Simulation summary

Q: What does GGA-PBEsol give for neutral bismuth on the sulfur site (Bi$_{\mathrm{S}}$) (site 2 of 3) in a sheet of Bi$_{5}$SbS$_{3}$Te$_{6}$ (30-atom host supercell) (remark: doubtful)?
A: The net spin magnetic moment per cell is 0.310 μB and the maximum local spin moment is 0.059 μB.

Q: What does GGA-PBEsol give for a neutral vacant fluorine site (Va$_{\mathrm{F}}$) in rhombohedral scandium fluoride [No. 167] (32-atom host supercell)?
A: The net spin magnetic moment per cell is 1 μB and the maximum local spin moment is 0.119 μB.